crystal  symmetry  system  theory  remark  result
monoclinic HfO2  P21/c  La on Hf's site next to Nb on Hf's site, charge 0  DFT (r2SCAN)  -  Bader charge of one O atom 4.2 Å from the defect center -1.35 e; Bader charge of one O atom 4.3 Å from the defect center -1.34 e
alpha-Al2O3  -  Y–Mg complex (Y(Al)–Mg(Al)), charge -1, atom: O with 2 Al at 1.79 to 1.87 Å, 1 Mg at 1.97 Å and 1 Y at 2.23 Å, 2.0 Å from the defect  DFT (r2SCAN)  -  ground-state q_Bader(O) -1.60 e; Bader charge difference Δq of O (defective minus pristine crystal) 0.07 e
C-type Y2O3  -  F–Ca complex (F(O)–Ca(Y)), charge state 0, at the Y site with 6 O neighbors at 2.28 Å  DFT (r2SCAN)  -  O Bader charge averaged over 2 atoms located 3.7 Å from the center of the defect -1.47 e; Y Bader charge averaged over 2 atoms located 4.4 Å from the center of the defect 2.19 e; Bader charge of one O atom 5.2 Å from the defect center -1.46 e
monoclinic ZrO2  -  O–Ti complex (O(i)–Ti(Zr)), q = 0  DFT (r2SCAN)  -  Bader charge of one O atom 1.1 Å from the defect center -0.70 e; Bader charge of one O atom 1.5 Å from the defect center -0.67 e; O QTAIM charge (single atom, 2.1 Å from the defect centre, lower-valued of 2 site types there) -1.32 e; net Bader charge of one oxygen atom located 2.1 Å from the center of the defect, for the higher-valued of 2 kinds of site there -1.25 e; Bader charge of one O atom 2.2 Å from the defect center -1.31 e; Bader charge of one Zr atom 2.5 Å from the defect center 2.66 e
hydroxylated hexagonal La2O3(0001), with 10.0 OH per nm²  -  surface O atom (bonded to 2 La, and to Ti of the adsorbate; level with the adsorbate-free surface's top heavy atom; one of 2 alike) beside the adsorbed product of the step O-H* + O-Ti(NMe2)3* → (O)2Ti(NMe2)2* + HNMe2 (earlier: Ti(NMe2)4 binds at O-H and loses NMe2 as HNMe2), coverage 0.83 per nm²  r2SCAN on r2SCAN+rVV10 geometries  one of several forms of this termination; the surface is metastable, as it has a lower form; the product may have lower forms  Bader atomic charge q(O) in the electronic ground state -1.22 e
rock-salt MgO  -  vacancy–Al complex (v(Mg)–Al(Mg)), charge -1, atom: O with 5 Mg at 1.98 to 2.05 Å, 2.2 Å from the defect  DFT (r2SCAN)  -  ground-state q_Bader(O) -1.64 e; Bader charge difference Δq of O (defective minus pristine crystal) 0.03 e
hydroxyl-terminated bixbyite In2O3(111) with 3.4 bridging OH groups per square nanometer  -  surface O atom (bonded to 2 H and In; donating 2 H bonds to O; 0.7 Å above the adsorbate-free surface's top heavy atom) beside reacted hexafluoroacetylacetone (enol) (split into C5HF6O2 (on In) and H (on O)), adsorbed at an areal density of 0.56/nm²  r2SCAN on r2SCAN+rVV10 geometries  other products may be lower  Bader atomic charge q(O) in the electronic ground state -1.32 e; net Bader charge of the core-ionized oxygen atom, core-hole charge included -0.87 e
ordered Hf0.5Zr0.5O2  Pc  Ta–C complex (Ta(Hf)–C(O)), ferroelectric orthorhombic phase with alternating (001) planes of Hf and Zr, q = +3, at the O site neighboring 2 Hf at 2.04–2.13 Å and 1 Zr at 2.17 Å  DFT (r2SCAN)  -  Bader charge of one O atom 1.6 Å from the defect center -1.16 e; Bader charge of one O atom 1.8 Å from the defect center -1.21 e; Bader charge of one O atom 2.3 Å from the defect center -1.31 e; Bader charge of one O atom 2.5 Å from the defect center -1.32 e; Bader charge of one Hf atom 2.9 Å from the defect center 2.59 e; Bader charge of one Zr atom 3.0 Å from the defect center 2.65 e
hydroxyl-covered wurtzite-type ZnO(0001) bearing 5.6 bridge-bonded OH groups per square nanometer  -  surface O atom (bonded to Mo of the adsorbate; 0.6 Å above the adsorbate-free surface's top heavy atom) beside intact adsorbed MoF6, adsorbed at an areal density of 0.92/nm²  r2SCAN on r2SCAN+rVV10 geometries  the slab has an unscreened polarization field; partly dissociated, with a bond stretched by over 18%; a bond of the surface opens; less sure, as electrons probably drifted into a level that the hole pulls down  net Bader charge of the core-ionized oxygen atom, core-hole charge included -0.58 e
α-cristobalite SiO2(101) with 4.9 single silanols per nm²  -  surface O atom (bonded to H and Si, and to Ga of the adsorbate; level with the adsorbate-free surface's top heavy atom) beside the adsorbed product of the step O-Ga(NMe2)2* + H → O-Ga(NMe2)* + HNMe2 (earlier: Ga(NMe2)3 monomer binds at O-H and loses NMe2 as HNMe2), coverage 0.61 per nm²  r2SCAN on r2SCAN+rVV10 geometries  the product may have lower forms  Bader atomic charge q(O) in the electronic ground state -1.46 e; net Bader charge of the core-ionized oxygen atom, core-hole charge included -0.92 e
hydroxylated β-Ga2O3(010) (5.8 terminal OH/nm², 5.8 bridging OH/nm²)  -  surface O atom (bonded to H and Ga, and to Ga of the adsorbate; donating an H bond to O; 0.5 Å below the adsorbate-free surface's top heavy atom; one of 2 alike) beside the adsorbed product of the step O-H* + O-GaEt2* → (O)2GaEt* + C2H6 (earlier: GaEt3 binds at O-H and loses Et as C2H6), adsorbed at an areal density of 0.73/nm²  r2SCAN on r2SCAN+rVV10 geometries  the product may have lower forms  Bader atomic charge q(O) in the electronic ground state -1.35 e; net Bader charge of the core-ionized oxygen atom, core-hole charge included -0.83 e; difference between the highest and lowest initial-state O 1s shifts of like atoms 0.08 eV